Computed values

[r²SCAN] CaPb2Te3 [Immm, No. 71], -1% uniaxial strain along [010]: directional harmonic mean hole mass ⟨1/mh*⟩⁻¹ = 0.183 mₑ, energy relative to the unstrained structure = 1.210 meV per atom, σ (uniaxial, tension positive) = -1.121 GPa
[LDA] C12H10Cl2CdN2O4 [P-1] (remark: doubtful): directional harmonic mean hole mass ⟨1/mh*⟩⁻¹ = 1.749 mₑ
[LDA] CsCaClBr2 [Cmcm]: directional harmonic mean hole mass ⟨1/mh*⟩⁻¹ = 0.946 mₑ
[r2SCAN+rVV10] C10H10Br2N2Pd [C2/m, No. 12] (remark: doubtful): directional harmonic mean hole mass ⟨1/mh*⟩⁻¹ = 4.346 mₑ